Calculated properties

cubic AlSb, B_Al defect, zero net charge; r2SCAN; nearest-neighbor B–Sb distance (4 Sb atoms) 2.38 angstrom; radial force constant kr between B and each of its 4 nearest Sb neighbours 4.1 eV/Å²